DFT results

r²SCAN gives Cs2CdPdBr6 (Fm-3m, #225) a net magnetic moment of 0.00 μB/atom.
r2SCAN+U gives CrVCl4 (C2/c, #15) a volume of 23.2 Å³/atom.
PBE gives Pr3Zn11 (Immm, #71) a formation energy of -0.18 eV/atom.
r2SCAN+rVV10 gives Rb3AuHg2Pb2 (C2/m, #12) a net magnetic moment of 0.00 μB/atom.
PBE gives Li2ReN3 (Cmc2_1, #36) a formation energy of -0.42 eV/atom.
r2SCAN+U gives LiZnFeF6 (P-421m) (element: Li) an energy above rivals once emptied of Li of 71 meV per atom.
constrained RPA (on PBEsol's bands without spin) gives stibivanite (VSb2O5) (C2/c, #15) a ratio of the cost of moving an electron between two ions to its orbitals' spread by hopping of 3.10, a ratio U/W of the frontier d bands by constrained RPA of 3.73 and a repulsion U in the frontier d bands by constrained RPA of 2.8 eV.
r²SCAN predicts that V7O3 (C2/m, #12) (no spin) has a formation energy of -1.34 eV/atom.